| crystal | symmetry | case | theory | remark | result |
|---|---|---|---|---|---|
| Ta2Nb2CN | P3m1, trigonal | (0001) plane strained biaxially by +2% | MS-PBEl | - | volume 14.0 Å³/atom |
| LiAgCu | P3m1, trigonal | - | DFT-r2SCAN | - | density of states within about 0.2 eV of the Fermi level 0.277 states/eV per atom; mean Fermi velocity 10.81 10⁵ m/s; Drude plasma energy (mean over directions) 7.803 eV; Drude plasma energy (in the basal plane) 8.689 eV; Drude plasma energy (along c) 5.630 eV; resistivity times mean free path, ρλ (mean over directions) 9.042 10⁻¹⁶ Ω m² |
| Ba2ZnSbO6 | Fm-3m, cubic | - | DFT-HSE06 | - | density of states within about 0.2 eV of the Fermi level 0.845 states/eV per atom |
| RbLiTe | P-6m2, hexagonal | - | DFT-PBEsol | - | lowest optical phonon at the zone centre (negative if imaginary) 70.66 cm⁻¹; mean lattice thermal conductivity at 300 K 1.669 W/(m K); lattice thermal conductivity across the c axis at 300 K 1.935 W/(m K); lattice thermal conductivity along the c axis at 300 K 1.139 W/(m K); mean lattice thermal conductivity at 300 K with a single isotope of each element 1.752 W/(m K); mean electronic relative permittivity 4.344 |
| ScSi | Pnma | - | DFT-PBEsol | - | elastic Debye temperature 607.3 K |
| Sc2IrZn | Fm-3m | - | SCAN+rVV10 | - | density of states within about 0.2 eV of the Fermi level 0.490 states/eV per atom; mean Fermi velocity 5.659 10⁵ m/s |
| ZnInGaHfN4 | Pm, monoclinic | - | DFT-HSE06 | - | bulk modulus 154 GPa |
| CaHfPt2Al | I-4m2, tetragonal | - | PET-OMAD-S (machine-learned potential) | without LO-TO splitting | top optical phonon 296 cm-1 |